DFT results

Formula	Symmetry	System	Method	Result
Ti2CS	P63/mmc	Hf_{Ti} center, site fraction 1/16	r2SCAN+rVV10	DOS within ~0.4 eV of E_F 0.303 states/eV per atom
1T-titanium diselenide	-	-	PBE+D3(BJ)	DOS within ~0.2 eV of E_F 0.312 states/eV per atom; average Fermi velocity 4.195 10⁵ m/s